| Formula | Symmetry | System | Functional | Remark | Result |
|---|---|---|---|---|---|
| WC-type NbN | P-6m2 | +3% uniaxial strain along [1-100] | r2SCAN | - | D(E) averaged from about 0.2 eV below to about 0.2 eV above E$_{F}$ 0.083 states/eV per atom; E$_{strain}$ 15.07 meV atom⁻¹; uniaxial stress (+ tensile, − compressive) 14.57 GPa |
| LuDyFe$_{4}$ | F$\bar{4}$3m, no. 216 | (001) in-plane biaxial strain of -2.4% | PBEsol | - | D(E) averaged from about 0.2 eV below to about 0.2 eV above E$_{F}$ 1.964 states/eV per atom; spin polarization near the Fermi level 57.68 %; largest on-site spin moment 4.998 μB; E$_{strain}$ 8.583 meV atom⁻¹; direction-averaged in-plane stress σ$_{ip}$ (positive for tension) -4.738 GPa |
| aluminum (Al) | - | - | PBE | - | D(E) averaged from about 0.2 eV below to about 0.2 eV above E$_{F}$ 0.385 states/eV per atom; average Fermi velocity 14.88 10⁵ m/s |
| InBNSb | R3m | -0.75% uniaxial strain along [11-20] | PBE+D4 | - | D(E) averaged from about 0.2 eV below to about 0.2 eV above E$_{F}$ 0.124 states/eV per atom |
| NbSSe | P6$_{3}$mc, no. 186 | under 1 GPa pressure | GFN1-xTB (tight binding) | - | D(E) averaged from about 0.2 eV below to about 0.2 eV above E$_{F}$ 1.468 states/eV per atom |
| TiCoSi | P$\bar{6}$2m, no. 189 | uniaxial strain ε = +1.5% along [0001] | rSCAN | - | D(E) averaged from about 0.2 eV below to about 0.2 eV above E$_{F}$ 0.626 states/eV per atom |
| PtNiS$_{2}$ | Pmmm, no. 47 | (001) in-plane biaxial strain of +1.5% | PBEsol | doubtful | D(E) averaged from about 0.2 eV below to about 0.2 eV above E$_{F}$ 0.172 states/eV per atom; average Fermi velocity 2.418 10⁵ m/s |
| K$_{2}$TeBrF$_{6}$ | Fm$\bar{3}$m, no. 225 | - | SCAN | - | D(E) averaged from about 0.2 eV below to about 0.2 eV above E$_{F}$ 0.381 states/eV per atom |
| Hf$_{3}$Cu$_{4}$Ge$_{2}$ | P$\bar{6}$2m, no. 189 | - | r2SCAN | - | D(E) averaged from about 0.2 eV below to about 0.2 eV above E$_{F}$ 0.304 states/eV per atom |
| NiAs-type molybdenum mononitride | - | [0001]–[11$\bar{2}$0] shear strain: +4.5% | PBE | - | D(E) averaged from about 0.2 eV below to about 0.2 eV above E$_{F}$ 0.471 states/eV per atom; average Fermi velocity 6.791 10⁵ m/s |
| Pt$_{3}$Zn$_{3}$SnSb | Pmm2, no. 25 | +1.5% biaxial (100) strain at constant perpendicular cell length | PBE | - | D(E) averaged from about 0.2 eV below to about 0.2 eV above E$_{F}$ 0.309 states/eV per atom; E$_{strain}$ 5.344 meV atom⁻¹; direction-averaged in-plane stress σ$_{ip}$ (positive for tension) 3.206 GPa |
| CdHg$_{2}$ | P6/mmm, no. 191 | - | PBE | doubtful | D(E) averaged from about 0.2 eV below to about 0.2 eV above E$_{F}$ 0.284 states/eV per atom; average Fermi velocity 9.644 10⁵ m/s |